an α-In2Se3-type monolayer of Ga2S3 at the transition state of uniform reversal with its dipole opposite to the polar form's (the polar form is taken with its fourfold metal below and sixfold above, in an applied vertical field D/ε0, positive upward, atoms held fixed) was studied in r2SCAN+rVV10 (remark: not checked against measurements), where its E − E_polar at -2 V/nm equals 115.38 meV per 5-atom cell, its E − E_polar at -1 V/nm equals 103.86 meV per 5-atom cell, its E − E_polar at -0.4 V/nm equals 96.94 meV per 5-atom cell, its E − E_polar at 0 V/nm equals 92.32 meV per 5-atom cell, its E − E_polar at 0.4 V/nm equals 87.69 meV per 5-atom cell and its E − E_polar at 1 V/nm equals 80.75 meV per 5-atom cell.